DFT results

LAK ΔSCF on r2SCAN geometries gives an O atom (neighbours Ga at 1.83 Å (which has 5 O), Ga at 1.85 Å (5 O), In at 2.35 Å (7 O)) in amorphous In-Ga-Zn-O (In:Ga:Zn = 1:4:1) (pristine structure from quench run 5) (remark: not checked against measurements; a learned potential made the glass) an O 1s core-level shift (CLS) from the mean O binding energy in the pristine film of -0.75 eV.